Calculated properties

With r²SCAN+rVV10 shifted to the HSE06 gap, we obtain for C₁₂H₂₀Cl₈N₂Ni₃O₂ [P1̄] a long-wavelength limit of the optical refractive index n∞ of 1.73, an ε_inf of 3.01, a real refractive index (589 nm) of 1.77, a long-wavelength birefringence of 0.133, a birefringence at a wavelength of 589 nm of 0.143 and an Abbe no. of 33.
Calculations on the barium magnesium hydride Ba₂MgH₆ [P3̄m1] with r²SCAN shifted to the HSE06 gap yield a long-wavelength limit of the optical refractive index n∞ of 2.05, an ε_inf of 4.21, a real refractive index (589 nm) of 2.13, a long-wavelength birefringence of 0.023, a birefringence at a wavelength of 589 nm of 0.037 and an Abbe no. of 17.
Calculations on the rubidium manganese iron chloride Rb₂MnFeCl₆ [Immm] with r²SCAN+U+rVV10 shifted to the HSE06 gap yield a long-wavelength limit of the optical refractive index n∞ of 1.79, an ε_inf of 3.19, a real refractive index (589 nm) of 1.82, an Abbe no. of 33, a direct optical absorption onset E_onset at 1 μm⁻¹ of 4.37 eV and a theoretical absorption onset energy minus bandgap of 0.79 eV.
With r²SCAN+rVV10 shifted to the HSE06 gap, we obtain for C₁₈H₂₈CuF₂N₄O₆ [P1̄] a long-wavelength limit of the optical refractive index n∞ of 1.63, an ε_inf of 2.65, a real refractive index (589 nm) of 1.65, a long-wavelength birefringence of 0.242, a birefringence at a wavelength of 589 nm of 0.266 and an Abbe no. of 37.
Calculations on the cesium copper aluminum fluoride Cs₂CuAl₃F₁₂ [R3̄m] with r²SCAN shifted to the HSE06 gap yield a long-wavelength limit of the optical refractive index n∞ of 1.45, an ε_inf of 2.09, a real refractive index (589 nm) of 1.45, a long-wavelength birefringence of 0.004, a birefringence at a wavelength of 589 nm of 0.004 and an Abbe no. of 94.
Calculations on C8H7F3O [P212121] with r²SCAN+rVV10 shifted to the HSE06 gap yield a long-wavelength limit of the optical refractive index n∞ of 1.64, an ε_inf of 2.67, a real refractive index (589 nm) of 1.67, a long-wavelength birefringence of 0.098, a birefringence at a wavelength of 589 nm of 0.109 and an Abbe no. of 29.
Calculations on RbLiBe2Br6 [R-3] with r²SCAN+rVV10 shifted to the HSE06 gap yield a long-wavelength limit of the optical refractive index n∞ of 1.68, an ε_inf of 2.82, a real refractive index (589 nm) of 1.71, a long-wavelength birefringence of 0.089, a birefringence at a wavelength of 589 nm of 0.095 and an Abbe no. of 39.
With r²SCAN shifted to the HSE06 gap, we obtain for the barium zinc iridium oxide Ba₃ZnIrO₆ [C2/c] a long-wavelength limit of the optical refractive index n∞ of 2.26, an ε_inf of 5.12, a real refractive index (589 nm) of 1.96, a long-wavelength birefringence of 0.326, a birefringence at a wavelength of 589 nm of 0.380 and a direct optical absorption onset E_onset at 1 μm⁻¹ of 1.51 eV.